C15 NdPt₂ (111) on top of fcc Cu (111), fit 3 was studied in r²SCAN+rVV10, where its work of separation per unit area equals 2.89 J m⁻², its minimum atom–atom distance between film and substrate equals 2.42 angstrom and its work function difference (NdPt₂ minus Cu) equals -0.915 eV.